Crystal; Space group; Theory; Result
Zr3RhN; Cmcm; r2SCAN, harmonic; "r2SCAN frequency of the lowest optical mode at Γ (negative values denote imaginary frequencies) 96 cm⁻¹; ω_max(Γ) (r2SCAN, no LO-TO splitting) 468 cm⁻¹; lowest phonon frequency at cell-doubling wave vectors from r2SCAN (negative values denote imaginary modes) 36 cm⁻¹; r2SCAN imaginary soft-mode frequency (most negative value, 0 if none) 0 cm⁻¹; maximum phonon energy ħω_max (r²SCAN) 469 cm⁻¹; ⟨ω_ph⟩ (r2SCAN) 217 cm⁻¹"
WSi; P4/nmm; r2SCAN, harmonic; "r2SCAN frequency of the lowest optical mode at Γ (negative values denote imaginary frequencies) 176 cm⁻¹; ω_max(Γ) (r2SCAN, no LO-TO splitting) 392 cm⁻¹; lowest phonon frequency at cell-doubling wave vectors from r2SCAN (negative values denote imaginary modes) 108 cm⁻¹; r2SCAN imaginary soft-mode frequency (most negative value, 0 if none) 0 cm⁻¹; maximum phonon energy ħω_max (r²SCAN) 412 cm⁻¹; ⟨ω_ph⟩ (r2SCAN) 249 cm⁻¹"
NaB6; Pm-3m; r2SCAN, harmonic; "r2SCAN frequency of the lowest optical mode at Γ (negative values denote imaginary frequencies) 140 cm⁻¹; ω_max(Γ) (r2SCAN, no LO-TO splitting) 1304 cm⁻¹; lowest phonon frequency at cell-doubling wave vectors from r2SCAN (negative values denote imaginary modes) 117 cm⁻¹; r2SCAN imaginary soft-mode frequency (most negative value, 0 if none) 0 cm⁻¹; maximum phonon energy ħω_max (r²SCAN) 1304 cm⁻¹; ⟨ω_ph⟩ (r2SCAN) 560 cm⁻¹"
Sb4O5I2; P21/c; r2SCAN+D4, harmonic; "r2SCAN frequency of the lowest optical mode at Γ (negative values denote imaginary frequencies) -7 cm⁻¹; ω_max(Γ) (r2SCAN, no LO-TO splitting) 818 cm⁻¹; lowest phonon frequency at cell-doubling wave vectors from r2SCAN (negative values denote imaginary modes) -22 cm⁻¹; r2SCAN imaginary soft-mode frequency (most negative value, 0 if none) -22 cm⁻¹; maximum phonon energy ħω_max (r²SCAN) 842 cm⁻¹"